DFT results

A Se-for-P substitution in NbP (niobium monophosphide) (I4₁md) (1-in-18 doping, with -2% equibiaxial strain parallel to (001)) was studied in DFT-LDA (remark: doubtful: it includes the strain energy of another functional's geometry), where its substitution energy equals 0.42 eV.